First-principles data

1. amorphous In-Ga-O with In:Ga = 1:5, Ga atom (with a share of the trapped electrons; neighbours O at 1.89, 1.89 and 1.92 Å; nearest metal Ga at 2.45 Å; 2.78 Å from the defect) at interstitial H (charge -1; as a hydroxyl; nearest metals Ga at 2.3 Å, Ga at 2.8 Å, Ga at 2.8 Å, Ga at 2.8 Å and Ga at 3.2 Å): r²SCAN ΔSCF (remark: not checked against measurements; a learned potential made the glass; the structure isn't a minimum in HSE06; metals trap two of the electrons, and in HSE06 such forms are almost never as stable as charge +1; without the cell's charged background, about 0.2 eV higher per unit of positive charge) Ga 2p BE shift vs. mean Ga BE of the defect-free film -0.92 eV
2. bare β-Mo2N(001), ordered monolayer of the carboxylic acid C13H26O2 (R-COOH → RCOO* + ½ H2, R = dodecyl): rev-vdW-DF2 (remark: this kind of calculation missed its lab check; r2SCAN+rVV10's magnetism here may be an artefact) coverage Γ with the lowest energy per adsorbed molecule (3.69 or 5.54) 5.54 molecules/nm²